With PBEsol at r2SCAN's lattice, we obtain for C on the Si site next to a N-on-C substitution (C<sub>Si</sub>–N<sub>C</sub>) in 4H-SiC (4H structure, net charge 0, Cs-symmetric geometry) a mean distance from C to 3 C neighbours (for the defect's C) of 1.554 Å and a mean distance from N to 3 Si neighbours (for the defect's N) of 1.776 Å.